First-principles data

Formula & System & Theory & Remark & Result \\
\hline
silicon dangling bond with three silicon neighbors after oxygen addition, close to the interface of HfSiO4 with Si(001) & interface 2 (lower Si(001) face in contact with HfSiO4), 0.6 Å into the Si & DFT-HSE06 & one site in one model; one charge is only metastable; a lower structure may be missing; the passivant also bonds to other atoms; the defect moves or rebonds away from this site; includes a wider rearrangement of the stack; its rebonding leaves an atom further out short of a bond; this method missed its lab check & Fermi energy relative to the Si VBM at which charge states +1 and -1 are equally stable -0.02 eV \\
regular Si-Si bond with added H and NH2 near the interface of nitrided SiO2 on Si(001) & Si side of interface 1, d = 1.2 Å & DFT-r2SCAN & one site in one model; one charge is only metastable; a lower structure may be missing; the same calculation in HSE06 missed its lab check & Fermi energy relative to the Si VBM at which charge states +2 and 0 are equally stable -0.43 eV; Fermi energy relative to the Si VBM at which charge states +1 and 0 are equally stable -0.86 eV \\
V_O near the interfaces of a Hf0.5Zr0.5O2/SiO2 bilayer on Si(001) & 0.1 Å into the amorphous Hf0.5Zr0.5O2 from interface 2, the first interface of SiO2 with Hf0.5Zr0.5O2, at a site bonded to 1 Si + 2 Zr & TASK & one site in one model; the defect moves or rebonds away from this site; includes a wider rearrangement of the stack; a lower state of another sort isn't counted; not converged with the cell's size; a lower structure may be missing; the same calculation in HSE06 missed its lab check & Fermi energy relative to the Si VBM at which charge states +2 and 0 are equally stable 0.62 eV \\
S on the N site of a two-Si-coordinated N dangling bond near the Si2N2O/Si(001) interface & 0.4 Å into the a-Si2N2O from interface 1 & DFT-HSE06 & one site in one model; one charge is only metastable; a nearby site is lower; a lower state of another sort isn't counted; includes a wider rearrangement of the stack; its depth differs with its charge; this method missed its lab check & Fermi energy relative to the Si VBM at which charge states +1 and 0 are equally stable -1.08 eV \\
interstitial O near the interface of Si4O5N2 on Si(001) & 0.1 Å into the amorphous Si4O5N2 from interface 1, bonded to 2 Si at charge 0, bonded to 2 Si at charge -2 & TASK & one site in one model; one charge is only metastable; its rebonding leaves an atom further out short of a bond; the same calculation in HSE06 missed its lab check & Fermi energy relative to the Si VBM at which charge states 0 and -1 are equally stable 4.03 eV; Fermi energy relative to the Si VBM at which charge states 0 and -2 are equally stable 2.27 eV \\